Crystal  Space group  Functional  Hull distance [meV/atom]  E_coh per atom [eV atom⁻¹]  ρ_calc [g/cm^3]  Formation energy per atom including spin-orbit coupling [eV atom⁻¹]
K3Ta3Si2O13  No. 189  r²SCAN  6  6.44  5.50  -2.975
YIn2PuSe4  No. 10  r²SCAN+rVV10  61  4.41  6.36  -1.379